| formula | case | theory | remark | initial-state chemical shift of the O 1s binding energy from its mean in the defect-free film [eV] | O 1s BE shift (initial state only, same atom, defective minus pristine) [eV] |
|---|---|---|---|---|---|
| amorphous InGaZnO4 generated with a cooling rate of 270 K/ps | O atom (bonded to 2 Ga and 2 Zn; 3.09 Å from the defect) at an O vacancy holding one H (charge -1; as H on metal; the missing O was bonded to 2 In and 2 Zn; nearest metals Zn at 1.7 Å, Zn at 1.9 Å, In at 2.7 Å, In at 2.7 Å and Ga at 3.2 Å) | r²SCAN | not checked against measurements; a learned potential made the glass; metals trap two of the electrons, and in HSE06 such forms are almost never as stable as charge +1; includes a lasting rearrangement of the glass; without the cell's charged background, about 0.2 eV higher per unit of positive charge; with the core hole its sign may differ | 0.84 | 0.02 |